{"compound": "β-InSe", "space_group": "P6₃/mmc", "method": "r²SCAN+D3(BJ)", "min. optical phonon freq. at Γ (imag. as negative) [cm-1]": 16.83}
{"compound": "ScPdSn₂", "space_group": "P4/nmm", "method": "DFT (r2SCAN)", "D(E) averaged from about 0.2 eV below to about 0.2 eV above E_F [states/eV per atom]": 0.516}
{"compound": "C₁₀H₁₆N₂S₂", "space_group": "P-1", "system": "under an applied pressure of 1 GPa", "method": "DFT (LDA)", "calculated band gap E_g [eV]": 2.40}
{"compound": "MnZr₃O", "space_group": "Cmcm", "method": "hybrid DFT (HSE06)", "calculated band gap E_g [eV]": 0.00}
{"compound": "Mo₃Se₂S₂Te₂", "space_group": "Cm", "system": "under an applied pressure of 4.5 GPa", "method": "rVV10", "calculated band gap E_g [eV]": 0.44}
{"compound": "Fe₃Ni₇", "space_group": "C2/m", "method": "HSE03", "calculated band gap E_g [eV]": 0.00}
{"compound": "In₂AlGa₂P₄As", "space_group": "Cm", "method": "hybrid DFT (HSE06)", "mean atomic volume [A^3/atom]": 22.8}
{"compound": "VO₂", "space_group": "Pa-3", "system": "in the unit cell of SnO₂", "method": "hybrid DFT (HSE06)", "remark": "doubtful", "calculated band gap E_g [eV]": 1.12, "observed": "unstrained VO2 (monoclinic): band gap 0.6 eV (semiconducting phase, approximate value)"}